First-principles data

formula  system  method  remark  segregation energy from a substitutional site in bulk NiAl (negative if bound) [eV]
Co substituting for Al at the Σ3 (112)[1-10] symmetric tilt grain boundary in NiAl with the CsCl structure  substituting on the most open Al site, one solute atom per 0.80 nm²  r2SCAN  not checked against measurements; may not be fully relaxed  0.15